First-principles data

[r2SCAN+rVV10] triclinic C7H14Cl2N6OS2 (space group P-1): average Bader charge of C = 0.55 e, average Bader charge of H = 0.36 e, average Bader charge of O = -1.18 e, average Bader charge of N = -1.11 e, average Bader charge of S = 0.26 e, average Bader charge of Cl = -0.76 e
[DFT (r2SCAN)] ScCu6Ga4 (space group P-6m2): ħω_p (intraband, unscreened) = 5.52 eV, lowest principal unscreened plasma frequency = 5.20 eV, energy of the lowest plasmon mode = 14.33 eV, localized surface plasmon resonance quality factor −ε1/ε2 at 633 nm = 0.31, αs (opaque sample) = 33 %, daylight transmittance of a 10 nm film = 22 %
[r2SCAN+rVV10] trigonal LaZn2Sb2 (space group P-3m1): average Bader charge of La = 1.49 e, average Bader charge of Zn = 0.23 e, average Bader charge of Sb = -0.97 e
[r2SCAN+rVV10] monoclinic Ag(C8H6ON4S)(PF6) (space group Cm): mean S Bader volume = 15.5 Å³, mean F Bader volume = 14.1 Å³